Calculated properties

With GGA-PBEsol, we obtain for Hf5ZrN6 [C2/m, monoclinic] an E_form of -1.89 eV atom⁻¹.

With SCAN, we obtain for GaPO4 [C222_1, orthorhombic] an E_form of -2.30 eV atom⁻¹. Measurements on GaPO4 (trigonal, P3121) find a formation enthalpy of -1413 kJ/mol.

With r²SCAN, we obtain for Ir3Si2 [Pnma, orthorhombic] an E_form of -0.41 eV atom⁻¹.

With r²SCAN, we obtain for Ca3Pt2Ga2 [Pbcm, orthorhombic] an E_form of -0.94 eV atom⁻¹.

Calculations on Y6Te2S3 [C2/m, monoclinic] with r²SCAN yield an E_form of -1.75 eV atom⁻¹.

Calculations on Li2SrSiS4 [I-42m] with HSE yield an E_form of -1.51 eV atom⁻¹.

Calculations on Ca16Mg7CuBi16 [P1, triclinic] with r²SCAN+rVV10 yield an E_form of -0.86 eV atom⁻¹.

With r²SCAN, we obtain for MgIr3 [Imm2, orthorhombic] an E_form of -0.28 eV atom⁻¹.